Simulation summary

amorphous In-Ga-Zn-O (In:Ga:Zn = 1:3:2), Ga atom (bonded to 4 O; 3.26 Å from the defect) at an O vacancy (charge 0; the missing O was bonded to 1 In and 2 Ga; nearest metals Ga at 1.8 Å, In at 1.8 Å, Ga at 2.8 Å, Ga at 3.3 Å and Zn at 3.3 Å)
functional: HSE06 on r2SCAN geometries
remark: such values missed their lab check; a learned potential made the glass
⁷¹Ga quadrupole coupling constant (C_Q): 22.4 MHz

amorphous In-Ga-Zn oxide (In:Ga:Zn = 1:1:2), O atom (neighbours Ga at 1.86 Å (which has 4 O), Zn at 1.97 Å (4 O), Zn at 2.10 Å (4 O), In at 2.39 Å (6 O)), defect-free, quenched sample 7, 1 eV broadening, energy scale calibrated to ZnO's measured peak
functional: r2SCAN with half a core hole
remark: such values missed their lab check; a learned potential made the glass
oxygen K-edge XAS onset (0.25 Mb cross-section threshold): 532.75 eV
centroid energy of the O K-edge absorption spectrum between 528 and 548 eV: 538.67 eV
position of the 1st of 2 absorption peaks at the O K edge: 534.8 eV
photon energy of O K-edge absorption peak 2 of 2: 545.9 eV

Si–Si bond cleavage by water in the Si cluster model Si(SiH3)(OH)2-SiH3 in the aqueous phase, etchant at 1 mol/L, no additional explicit waters, direct adduct-free path
functional: LC-ωPBE-D3(BJ)/SMD//B3LYP-D4
remark: this method missed its lab check; the change with temperature is unreliable
base-10 logarithm of the per-bond Eyring rate (s⁻¹) in neat water at 80 °C: -10.4
base-10 logarithm of the per-bond Eyring rate (s⁻¹) in neat water at 160 °C: -6.9

carbon in place of oxygen plus added hydrogen close to where amorphous Al2O3 meets the (001) surface of bixbyite-phase In2O3, 2.5 Å inside the bixbyite In2O3 layer, measured from interface 1
functional: HISS
remark: one site in one model; the defect moves or rebonds away from this site; an unsure charge correction; the passivant doesn't stay bonded at the defect; includes a wider rearrangement of the stack; its depth differs with its charge; not checked against measurements
passivation energy (negative if exothermic) referenced to molecular H2, for EF at mid-gap in bixbyite In2O3: -2.60 eV

ZrSiO4 (I41/amd), Al on Si's site next to interstitial H, charge 0, atom: O with 1 H at 0.99 Å, 1 Al at 1.80 Å and 2 Zr at 2.23 to 2.42 Å, 1.0 Å from the defect
functional: r2SCAN ΔSCF
remark: such values missed their lab check
change in oxygen 1s binding energy from its perfect-crystal value: 1.75 eV
initial-state contribution to the O 1s core-level shift relative to the perfect crystal: 1.25 eV
ΔEB(O 1s) due to final-state effects (vs. the pristine host): 0.50 eV

Cd-substituted γ-InSe (R3m, 6.25% Cd on the In site, 1.1×10²¹ cm⁻³), bulk, supercell with neutral dopants, site next to 3 Se and 1 In in the lower (−z) half-layer, fixed undoped r2SCAN+rVV10 lattice, Wyckoff site symmetry 3m, spin-orbit coupling omitted
functional: TASK on r2SCAN+rVV10 geometries
remark: not checked against measurements; another form is close in energy, and other methods may prefer it
VBM shift upon doping, with host-core alignment: 0.179 eV
Bloch character retained by the valence band edge: 93 %
Cd share of the VB edge: 3.1 %
energy of the minority-spin valence band edge relative to the majority-spin edge: 0.069 eV
conduction-band shift ΔEc relative to the undoped crystal, aligned at the host cores: 0.087 eV
unfolded spectral weight of the conduction band minimum: 93 %

CuGaP2Se6 (monolayer, CuInP2S6-type), nonpolar reference, at the polar phase's lattice
functional: DFT (PBEsol)
remark: not checked against measurements
energy difference from the polar phase: 28.77 meV per 10-atom cell

h-BN-like bulk AlN (layers kept flat) with 6.25% of the cations replaced by Ca and 2.08% of the N atoms removed for charge compensation, fully relaxed, single Al45Ca3N47 SQS
functional: r2SCAN+rVV10
remark: not checked against measurements
energy relative to the wurtzite-type (B4) structure: 181.0 meV per formula unit

clean (111) surface of iridium, C atom (in C7H9Ru; bonded to 2 H and 2 C) of the adsorbed product of the step Ru(EtCp)2 → Ru(EtCp)* + EtCp*, adsorbed at an areal density of 0.98/nm²
functional: r2SCAN ΔSCF on r2SCAN+rVV10 geometries
remark: not checked against measurements; the product may have lower forms
core-level C 1s binding-energy shift (relative to C bonded to 2 H and 2 C in gaseous Ru(EtCp)2, after adding the adsorbate-free surface's work function): -0.05 eV
initial-state part of the C 1s shift (relative to C bonded to 2 H and 2 C in gaseous Ru(EtCp)2, after adding the adsorbate-free surface's work function): 1.82 eV
final-state (screening) part of the C 1s shift (relative to C bonded to 2 H and 2 C in gaseous Ru(EtCp)2, after adding the adsorbate-free surface's work function): -1.87 eV

otherwise clean InSb(110), reaction Cl* + H* → HCl(g) (recombinative desorption) at two top atoms that face each other across a trough (In-Cl and Sb-H), 1.80 nm² cell
functional: r2SCAN+rVV10
ΔE_ZPE of activation: -0.08 eV
change in the reaction energy on including ZPE, with the products fully separated: -0.02 eV

hafnium-doped TiO2 in the anatase (I41/amd) structure (Hf on 1.56% of Ti sites, 4.6×10²⁰ Hf atoms per cm³), neutral dopants arranged periodically, fixed undoped r2SCAN cell, without spin-orbit interaction
functional: TASK on r2SCAN geometries
remark: not checked against measurements
VBM shift upon doping, with host-core alignment: -0.004 eV
Bloch character retained by the valence band edge: 100 %
Hf share of the VB edge: 0.1 %
conduction-band shift ΔEc relative to the undoped crystal, aligned at the host cores: 0.015 eV
unfolded spectral weight of the conduction band minimum: 99 %
fraction of the conduction band edge state on hafnium: 0.2 %

wurtzite aluminum nitride (P6_3mc), C_{N}, q = +4, point group Cs
functional: HSE06 at r2SCAN's lattice
C-N bond distance at the defect site: 1.281 angstrom

clean Si0.5Ge0.5(001)-2×1, band of the Si-H stretch of SiH3 bonded to Si (the lower in wavenumber of 2 such; one mode per cell) at the reacting site after the step Si2H6(g) → Si2H5* + H* (at the two atoms of one dimer (bare Si and bare Si)), 2.5 nm² cell
functional: rev-vdW-DF2
remark: the product may have lower forms
avg. bond length (stretching bonds): 1.503 angstrom

zinc-blende boron phosphide, Cr_{B}, q = -1, n_def = 1 × 10²⁰ cm⁻³, no scattering by free carriers
functional: HSE06 (partly with r2SCAN force constants) + T-matrix and Boltzmann transport
remark: the same calculation in r2SCAN missed its lab check on dopants that give free carriers; from a small supercell, whose images affect the defect strongly
300 K lattice thermal conductivity with phonon MFPs boundary-limited to 20 nm: 26.2 W/(m K)
300 K lattice thermal conductivity with phonon MFPs boundary-limited to 100 nm: 55.7 W/(m K)
300 K lattice thermal conductivity with phonon MFPs boundary-limited to 1000 nm: 95.8 W/(m K)

the gas-phase protolysis WH2Cp2 + CH3C(O)OH → WH(CH3C(O)O)Cp2 + H2
functional: r2SCAN-D4//ωB97X-D3(BJ)
remark: the same calculation in ωB97M-V missed its lab check on activation energies
enthalpy of activation at 298 K (singlet pathway, from separated reactants): 146.3 kJ/mol

ferroelectric o-phase (Pca21) Hf0.5Zr0.5O2 (001) layer between two grounded Ti-terminated TiN (111) contacts, 8 cation planes thick, ordered alloy, rock-salt TiN strained to the film, abrupt single-domain model, polarization relative to cubic fluorite, Pt in place of the metal of the electrode's first plane at the top interface, polarized toward the top interface
functional: PBEsol on r2SCAN+rVV10 geometries
remark: not checked against measurements; an electrode reconstructed
electric field across the film thickness (negative when opposing the polarisation): 9.0 MV/cm

bare germanium (001) wafer surface, 2×1 reconstructed, reaction InCl3(g) → InCl2* + Cl* (dissociative adsorption; the two halves go to neighbouring atoms of two dimers in one row) at whichever two nearby dimer atoms give the lowest path (bare Ge and bare Ge), surface supercell of 2.56 nm²
functional: rev-vdW-DF2//r2SCAN+rVV10
remark: not checked against measurements; a state with two lone dangling bonds may have a lower, spin-polarized form; other bonds change too
E_rxn (product vs. separated reactants): -2.41 eV

H interstitial near the amorphous SiO2/monolayer MoS2 interface, 0.4 Å into monolayer MoS2 from interface 1, bonded to 1 O in charge state +1 and to 1 H in charge state -1
functional: HSE06+D3(BJ)
remark: one site in one model; includes a wider rearrangement of the stack; the defect moves or rebonds away from this site; its depth differs with its charge; this method missed its lab check; includes rebonding
mass-weighted atomic displacement on charge capture or emission, ΔQ (+1/-1): 9.4 amu^½ Å

amorphous In-Ga-Zn-O (In:Ga:Zn = 10:1:1), O atom (neighbours In at 2.07 Å (which has 5 O), In at 2.12 Å (6 O), In at 2.13 Å (6 O); 2.69 Å from the defect) at interstitial H (charge -1; as H on metal; nearest metals In at 1.8 Å, Ga at 2.3 Å, In at 2.9 Å, In at 2.9 Å and In at 3.7 Å)
functional: HSE06 on r2SCAN geometries
remark: such values missed their lab check; a learned potential made the glass; usually not the lowest form at this charge; the sign means little, as η is near 1
oxygen-17 quadrupolar coupling C_Q: 3.77 MHz
asymmetry parameter η of the electric field gradient tensor: 0.99

amorphous In-Ga-Zn oxide (In:Ga:Zn = 2:1:3), nearest metal to an H on metal at an O vacancy holding one H (charge +1)
functional: HSE06 ΔSCF on r2SCAN geometries
remark: not checked against measurements; a learned potential made the glass; without the cell's charged background, about 0.2 eV higher per unit of positive charge; some sites include a lasting rearrangement of the glass
Zn 2p XPS binding-energy shift from the element's average in the defect-free film (lowest of 10 sites occupied by Zn): -0.21 eV
highest Zn 2p core-level shift among 10 Zn sites, relative to the mean Zn 2p binding energy of the defect-free film: 0.61 eV

diamond cubic silicon, (Pt_{Si}–Sn_{Si}) defect complex, charge +1, spin 1/2, about Cs symmetry, nucleus: Si with 3 Si at 2.34 to 2.36 Å and 1 Pt at 2.35 Å, with the most spin
functional: PBEsol on HSE06 geometries
N↑ − N↓ in the atom's Voronoi cell: 0.161 electrons

reaction Pt(CH3)(cod)* → Pt(cod)* + CH3* on Pt(111), cod: 1,5-cyclooctadiene
functional: optB88-vdW//rev-vdW-DF2
remark: the same calculation in rev-vdW-DF2 missed its lab check
forward barrier Ea,fwd, referenced to the adsorbed reactant: 0.50 eV

amorphous indium-gallium oxide (1:1 In:Ga), In atom (neighbours O at 2.13, 2.15, 2.16, 2.17, 2.19 and 2.31 Å; nearest metal Ga at 2.95 Å; 2.83 Å from the defect) at interstitial H (charge +1; as a hydroxyl; nearest metals Ga at 2.5 Å, In at 2.6 Å, Ga at 2.6 Å, Ga at 2.7 Å and In at 2.8 Å)
functional: r2SCAN meta-GGA
remark: not checked against measurements; a learned potential made the glass; includes a lasting rearrangement of the glass; without the cell's charged background, about 0.2 eV higher per unit of positive charge; with the core hole its sign may differ
In 1s binding energy shift in the initial-state approximation, relative to the In mean in the pristine film: 0.28 eV
defect-induced initial-state shift in the In 1s binding energy of the same atom: 0.54 eV

Ru (P63/mmc), ordered alloy with Sn on 1 of 16 Ru sites, neutral Ru15Sn cell of symmetry P-6m2, in tension along [0001], other stresses relaxed
functional: DFT (PBEsol)
Cauchy stress at 1% tensile strain: 4.85 GPa
Cauchy stress at 2.5% tensile strain: 11.6 GPa
Cauchy stress at 5% tensile strain: 21.3 GPa
Cauchy stress at 7.5% tensile strain: 28.9 GPa
Cauchy stress at 10% tensile strain: 33.2 GPa
Cauchy stress at 12.5% tensile strain: 33.9 GPa